Calculated properties

Crystal	Symmetry	Case	Theory	Remark	Result
Cu2ZnSiS4	Pc	-1% uniaxial strain along [100]	PBEsol	-	electron band mass 0.21 m_e
C₉H₅N	#2	P = 0.5 GPa	r²SCAN+rVV10	doubtful	electron band mass 2.13 m_e
CrMnCa₂F₁₀	#2	P = 6 GPa	PBEsol+DMFT	-	highest long-lived on-site d-electron moment in the paramagnetic (PM) phase 3.911 μ_B; largest instantaneous d-electron local moment 3.960 μ_B
SnK₂Br₆	#87	-	LDA	-	mean atomic volume 29.3 Å³ per atom
Sn₂Cu₄Eu	#140	-	PBEsol+SOC	-	electronic DOS in a window of about ±0.4 eV centered on the Fermi energy 0.948 states/eV per atom; maximum local spin moment 6.505 μ_B; maximum on-site orbital magnetic moment (absolute value) 0.444 μ_B
TiCo₂Si₂	#139	-	PET-OMat-S (machine-learned potential)	-	lowest ω_opt(Γ) (< 0 if imaginary) 156.1 cm⁻¹
CaN₆	#11	-	PET-OMat-S (machine-learned potential)	-	lowest ω_opt(Γ) (< 0 if imaginary) 61.63 cm⁻¹
NiMn₄Ta₅	#123	biaxially strained by +1% in the (001) plane	PBEsol+DMFT	-	theoretical VBM–CBM gap 0.00 eV
C₁₄H₂₀AuF₁₂N₂O₂	#13	-	SevenNet-l3i5+D3(BJ) (machine-learned potential)	-	lowest ω_opt(Γ) (< 0 if imaginary) 19.53 cm⁻¹
La2CCl2	P-3m1	-	rVV10	-	enthalpy of formation -1.55 eV atom⁻¹
Na2LiMnH6	P-3m1	-	PET-OMat-S (machine-learned potential)	-	lowest ω_opt(Γ) (< 0 if imaginary) -91.43 cm⁻¹
MgMnRh2	Fm-3m	-	r²SCAN+SOC	not the ground state	magnetization M 1.04 μB per atom
GaB₄As₃PSb	#1	P = 3 GPa	r²SCAN0	-	theoretical VBM–CBM gap 2.26 eV
In2SeS	P-6m2	-	r²SCAN+D4	-	directionally averaged hole effective mass (harmonic mean) 0.294 m_e
ZnGe₂O₅	#15	-	r2SCAN	doubtful	directionally averaged hole effective mass (harmonic mean) 2.422 m_e
ordered PbS₀.₂Se₀.₈	#12	biaxially strained by +2% in the (001) plane	HSE06	-	theoretical direct band gap 0.889 eV; strain-induced change in total energy 6.983 meV/atom; average of the two in-plane principal stresses (tension taken as positive) 1.911 GPa